Simulation summary

Formula, Symmetry, Functional, Remark, Formation enthalpy [eV atom⁻¹]
CdAl2SnO6, P-3m1, r2SCAN+D3(BJ), -, -2.3
HfMoN2, P3m1, DFT (r2SCAN), doubtful: it includes the strain energy of another functional's geometry, -1.0
MnGe3SSe3, R3m, DFT-PBEsol, doubtful: it includes the strain energy of another functional's geometry, -0.3
Ag2VGeO5, P4/nmm, PBE+U, -, -1.6
Ti2Cl3I3, Amm2, DFT-PBE, doubtful: it includes the strain energy of another functional's geometry, -1.3
YLuO3, R-3c, DFT-PBE, doubtful: it includes the strain energy of another functional's geometry, -3.4
HfZrC2, P4/mmm, DFT (LDA), -, -1.0
PbTiBr6, P312, rev-vdW-DF2, -, -1.3
KCoNb2O7, Pmc21, PBE+U, -, -2.5
Zr3Ge3N8, P-6, DFT (LDA), doubtful: it includes the strain energy of another functional's geometry, -1.1
TiRhCu2Al8, P422, SevenNet-0 (machine-learned potential), doubtful: it relaxed to a cell whose proportions differ from the given one's by over 8%, -0.3
Sc4Y3N7, C2/m, r2SCAN+D3(BJ), -, -2.1